Calculated properties

| formula | symmetry | case | theory | specific surface energy [J/m²] |
|---|---|---|---|---|
| Ca2Ir2Ga | Immm | (100) surface, 6.0 Å film | PET-OMAD-S (machine-learned potential) | 1.32 |